formula & symmetry & system & theory & remark & result \\
\hline
YSrF₅ & No. 15 & Cd-for-Y substitution, 1 out of 4 & PET-OMat-S (machine-learned potential) & - & substitution energy 10.12 eV \\
ordered Mg₂Si₀.₇₅Ge₀.₂₅O₄ & No. 6 & - & SevenNet-0 (machine-learned potential) & - & volume 10.9 Å³/atom \\
Nb₂MgS₄ & No. 58 & - & r2SCAN+SOC & doubtful & mean electron mass 0.59 m_e \\
(11-20) SnPd₄Sc₂Mg surface & No. 166 & film 11.4 angstroms in thickness & PBEsol & - & density of states within about 0.2 eV of the Fermi level 0.516 states/eV per atom \\
Ni₄La₂GeP₃ & No. 35 & Se-for-P substitution (site 3 of 3), 1 out of 9 & HSE06 & - & density of states within about 0.4 eV of the Fermi level 0.313 states/eV per atom \\
GaRuHf & No. 189 & - & SevenNet-l3i5 (machine-learned potential) & - & lowest optical phonon at the zone centre (negative if imaginary) 26.32 cm⁻¹ \\
Cd3ZnS2Se2 & Amm2 & neutral Cd vacancy (next to 4 S and 2 Se), 32-atom cell & PBEsol & doubtful: the moment doesn't fit the electron count, so bands are partly filled on this k-mesh & calculated widest gap near the Fermi level 0.208 eV; calculated gap between filled and empty levels 0.000 eV \\
(11-20) ordered Hf₀.₅Zr₀.₅As₀.₅P₀.₅ surface & No. 164 & film 9.2 angstroms in thickness & r2SCAN & - & mean distance to the nearest neighbour 2.541 Å; distance between the film's outermost nuclei 7.809 Å; shortest distance between two atoms 2.446 Å \\
La2GeBr2 & C2/m & - & MACE-MPA-0+D3(BJ) (machine-learned potential) & - & shear modulus (Hill average) 9.27 GPa; Young's modulus (Hill average) 24.15 GPa; Poisson's ratio (Hill average) 0.303 \\
(10-10) ZnCu₃Ca₂ surface & No. 194 & film 4.6 angstroms in thickness & WC & - & work function 1.63 eV \\
AlAsSiS & No. 156 & atomically thin sheet, 2 layers thick & r2SCAN+D4+SOC & - & mean electron mass 0.69 m_e \\
CoLaGe₂Si & No. 42 & - & MACE-MPA-0 (machine-learned potential) & - & shear modulus (Hill average) 55.63 GPa; Young's modulus (Hill average) 142.5 GPa; elastic constant C11 170.4 GPa; elastic constant C12 64.92 GPa; elastic constant C13 77.65 GPa; elastic constant C33 199.4 GPa \\